DFT results

A Ga atom (bonded to 5 O; to 4 O without the defect; 2.49 Å from the defect) at interstitial H (charge -1; as a hydroxyl; nearest metals Ga at 2.3 Å, In at 2.5 Å, Ga at 2.5 Å, In at 2.6 Å and In at 2.9 Å) in non-crystalline In–Ga–Zn oxide with [In]:[Ga]:[Zn] = 3:2:1 was studied in r²SCAN (remark: not checked against measurements; a learned potential made the glass; metals trap two of the electrons, and in HSE06 such forms are almost never as stable as charge +1; includes a lasting rearrangement of the glass; without the cell's charged background, about 0.2 eV higher per unit of positive charge; with the core hole its sign may differ), where its initial-state Ga 1s binding-energy shift (relative to its element's mean in the defect-free film) equals -0.36 eV and its initial-state Ga 1s binding-energy shift (relative to the same atom without the defect) equals -0.18 eV.